## NaYTe4 [P4/nbm]
r²SCAN results
E_form of the lowest-energy stoichiometric antisite pair: 0.99 eV

## yellow-phase CsSnI3(102) surface [Pnma, orthorhombic]
r2SCAN+rVV10 results
specific surface energy: 0.2 J m⁻²